Simulation summary

lead(II) tellurate [C2/c, monoclinic], (100) facet by band alignment in G0W0 (on r²SCAN's bands) → ionization energy (G0W0) 6.56 eV, electron affinity χ of the lowest-energy surface from G_0W_0 2.75 eV
Rb2NaAsCl6 [Fm-3m] by r²SCAN+rVV10 → shear modulus 15 GPa, Young's modulus E 37 GPa